Computed values

| Formula | System | Theory | Remark | Initial-state O 1s core-level binding energy shift relative to the O average in the defect-free film [eV] | ΔE_B(O 1s, initial state) with respect to the same site in the defect-free cell [eV] |
|---|---|---|---|---|---|
| amorphous In-Ga-Zn-O (In:Ga:Zn = 1:4:1) | O atom (bonded to 3 Ga; 3.18 Å from the defect) at interstitial H (charge -1; as H on metal; nearest metals Ga at 1.6 Å, Ga at 2.5 Å, In at 2.7 Å, Ga at 2.9 Å and Ga at 3.4 Å) | r2SCAN | not checked against measurements; a learned potential made the glass; usually not the lowest form at this charge; without the cell's charged background, about 0.2 eV higher per unit of positive charge; with the core hole its sign may differ | -0.01 | -0.17 |
| amorphous In-Ga-Zn oxide (In:Ga:Zn = 1:3:6) | O atom (bonded to 1 Ga and 2 Zn; 3.15 Å from the defect) at an O vacancy (charge +2; the missing O was bonded to 2 Ga and 2 Zn; nearest metals Zn at 2.4 Å, Ga at 2.4 Å, Zn at 2.5 Å, Ga at 3.0 Å and Zn at 3.1 Å) | r2SCAN | not checked against measurements; a learned potential made the glass; without the cell's charged background, about 0.2 eV higher per unit of positive charge; with the core hole its sign may differ | -0.20 | 0.28 |
| amorphous InGaZnO4 cooled from the melt at 270 K/ps | O atom (bonded to 3 In and 1 Zn; 2.50 Å from the defect) at an O vacancy (charge +2; the missing O was bonded to 2 In and 1 Ga; nearest metals In at 2.6 Å, In at 2.6 Å, Zn at 2.8 Å, In at 2.9 Å and Ga at 3.1 Å) | r2SCAN | not checked against measurements; a learned potential made the glass; without the cell's charged background, about 0.2 eV higher per unit of positive charge; with the core hole its sign may differ | 0.72 | 0.54 |
| amorphous Ga-Zn-O with Ga:Zn = 1:5 | O atom (bonded to 1 Ga and 2 Zn; 3.40 Å from the defect) at interstitial H (charge -1; as a hydroxyl; nearest metals Zn at 2.4 Å, Zn at 2.4 Å, Zn at 2.6 Å, Zn at 2.6 Å and Zn at 2.7 Å) | r2SCAN | not checked against measurements; a learned potential made the glass; metals trap two of the electrons, and in HSE06 such forms are almost never as stable as charge +1; includes a lasting rearrangement of the glass; without the cell's charged background, about 0.2 eV higher per unit of positive charge; with the core hole its sign may differ | -0.14 | -0.01 |
| amorphous Ga-Zn-O with Ga:Zn = 5:1 | O atom (of a hydroxyl; neighbours Ga at 1.86 Å (which has 4 O), Ga at 1.90 Å (5 O); H at 0.983 Å; 0.98 Å from the defect) at interstitial H (charge +1; as a hydroxyl; nearest metals Ga at 2.4 Å, Ga at 2.6 Å, Ga at 2.6 Å, Ga at 2.8 Å and Ga at 3.4 Å) | r2SCAN | not checked against measurements; a learned potential made the glass; includes a lasting rearrangement of the glass; without the cell's charged background, about 0.2 eV higher per unit of positive charge; with the core hole its sign may differ | 0.61 | 0.57 |
| amorphous In-Ga-Zn-O (In:Ga:Zn = 3:1:2) | O atom (neighbours Zn at 1.88 Å (which has 4 O), Zn at 2.14 Å (4 O), In at 2.16 Å (6 O), In at 2.23 Å (5 O); 2.4 Å from the defect) at interstitial H (charge -1; as H on metal; nearest metals Zn at 1.8 Å, In at 1.9 Å, In at 2.8 Å, Zn at 3.1 Å and Ga at 3.3 Å) | r2SCAN | not checked against measurements; a learned potential made the glass; usually not the lowest form at this charge; without the cell's charged background, about 0.2 eV higher per unit of positive charge; with the core hole its sign may differ | -0.16 | -0.68 |
| amorphous In-Ga-Zn-O (In:Ga:Zn = 2:1:3) | O atom (bonded to 3 In and 1 Ga; to 2 In and 1 Ga without the defect; 3.64 Å from the defect) at an O vacancy holding one H (charge -1; as H on metal; the missing O was bonded to 1 In, 2 Ga and 1 Zn; nearest metals Ga at 1.3 Å, In at 1.7 Å, Zn at 2.7 Å, Ga at 3.1 Å and Zn at 3.3 Å) | r2SCAN | not checked against measurements; a learned potential made the glass; metals trap two of the electrons, and in HSE06 such forms are almost never as stable as charge +1; without the cell's charged background, about 0.2 eV higher per unit of positive charge; with the core hole its sign may differ | -0.68 | -0.06 |
| amorphous In-Ga-Zn oxide (In:Ga:Zn = 4:2:3) | O atom (bonded to 3 In; 2.77 Å from the defect) at an O vacancy holding two H (charge +2; as one H on metal and a hydroxyl; the missing O was bonded to 3 In; nearest metals In at 2.1 Å, In at 2.5 Å, Zn at 2.8 Å, In at 2.9 Å and Zn at 3.4 Å) | r2SCAN | not checked against measurements; a learned potential made the glass; without the cell's charged background, about 0.2 eV higher per unit of positive charge; with the core hole its sign may differ | -0.03 | 0.15 |
| amorphous In-Ga-Zn-O (In:Ga:Zn = 1:1:2) | O atom (bonded to 2 In and 1 Zn; 3.09 Å from the defect) at an O vacancy holding one H (charge +1; as H on metal; the missing O was bonded to 2 In and 2 Zn; nearest metals Zn at 1.9 Å, In at 2.1 Å, In at 2.5 Å, Zn at 3.0 Å and Ga at 3.4 Å) | r2SCAN | not checked against measurements; a learned potential made the glass; without the cell's charged background, about 0.2 eV higher per unit of positive charge; with the core hole its sign may differ | -0.69 | -0.07 |
| amorphous In-Ga-Zn-O (In:Ga:Zn = 5:1:3) | O atom (bonded to 2 In and 1 Zn; 3.05 Å from the defect) at interstitial H (charge -1; as a hydroxyl; nearest metals Zn at 2.6 Å, In at 2.8 Å, In at 2.9 Å, In at 3.1 Å and In at 3.1 Å) | r2SCAN | not checked against measurements; a learned potential made the glass; metals trap two of the electrons, and in HSE06 such forms are almost never as stable as charge +1; includes a lasting rearrangement of the glass; without the cell's charged background, about 0.2 eV higher per unit of positive charge; with the core hole its sign may differ | -0.23 | -0.01 |
| amorphous In-Ga-Zn-O (In:Ga:Zn = 1:3:2) | O atom (bonded to 1 In, 1 Ga and 2 Zn; 2.45 Å from the defect) at an O vacancy (charge +2; the missing O was bonded to 2 In and 2 Zn; nearest metals In at 2.0 Å, In at 2.2 Å, Zn at 2.7 Å, Zn at 3.2 Å and Zn at 3.7 Å) | r2SCAN | not checked against measurements; a learned potential made the glass; without the cell's charged background, about 0.2 eV higher per unit of positive charge; with the core hole its sign may differ | 0.48 | 0.42 |
| amorphous In-Ga-Zn-O (In:Ga:Zn = 3:1:1) | O atom (bonded to 4 In; to 3 In without the defect; 3.36 Å from the defect) at interstitial H (charge -1; as a hydroxyl; nearest metals In at 2.7 Å, In at 2.8 Å, In at 2.9 Å, Ga at 2.9 Å and Zn at 3.1 Å) | r2SCAN | not checked against measurements; a learned potential made the glass; it may ionize in a larger cell; metals trap two of the electrons, and in HSE06 such forms are almost never as stable as charge +1; includes a lasting rearrangement of the glass; without the cell's charged background, about 0.2 eV higher per unit of positive charge; with the core hole its sign may differ | 0.51 | 1.00 |
| amorphous In-Ga-Zn oxide (In:Ga:Zn = 10:1:1) | O atom (bonded to 3 In; 2.66 Å from the defect) at an O vacancy holding one H (charge -1; as H on metal; the missing O was bonded to 3 In and 1 Zn; nearest metals In at 1.7 Å, In at 2.0 Å, In at 2.3 Å, In at 3.5 Å and In at 3.9 Å) | r2SCAN | not checked against measurements; a learned potential made the glass; it may ionize in a larger cell; metals trap two of the electrons, and in HSE06 such forms are almost never as stable as charge +1; without the cell's charged background, about 0.2 eV higher per unit of positive charge; with the core hole its sign may differ | -0.12 | -0.13 |
| amorphous Ga-Zn-O with Ga:Zn = 1:1 | O atom (bonded to 2 Ga and 1 Zn; 2.75 Å from the defect) at an O vacancy holding one H (charge +1; as H on metal; the missing O was bonded to 2 Ga and 2 Zn; nearest metals Ga at 1.8 Å, Zn at 2.0 Å, Ga at 2.5 Å, Zn at 2.7 Å and Zn at 2.9 Å) | r2SCAN | not checked against measurements; a learned potential made the glass; without the cell's charged background, about 0.2 eV higher per unit of positive charge; with the core hole its sign may differ | 0.02 | 0.01 |
| amorphous In-Ga-Zn-O (In:Ga:Zn = 2:2:1) | O atom (bonded to 2 In and 1 Ga; 3.20 Å from the defect) at interstitial H (charge -1; as H on metal; nearest metals Ga at 1.6 Å, In at 2.5 Å, Zn at 3.3 Å, Zn at 3.3 Å and In at 3.3 Å) | r2SCAN | not checked against measurements; a learned potential made the glass; usually not the lowest form at this charge; without the cell's charged background, about 0.2 eV higher per unit of positive charge; with the core hole its sign may differ | 0.26 | 0.00 |
| amorphous In-Ga-Zn-O (In:Ga:Zn = 1:2:1) | O atom (neighbours Ga at 1.82 Å (which has 4 O), In at 2.06 Å (4 O), In at 2.24 Å (5 O); 3.21 Å from the defect) at an O vacancy (charge +2; the missing O was bonded to 2 Ga and 1 Zn; nearest metals Zn at 2.1 Å, Ga at 2.7 Å, Ga at 2.9 Å, Ga at 3.3 Å and Ga at 3.3 Å) | r2SCAN | not checked against measurements; a learned potential made the glass; includes a lasting rearrangement of the glass; without the cell's charged background, about 0.2 eV higher per unit of positive charge; with the core hole its sign may differ | -0.48 | -0.66 |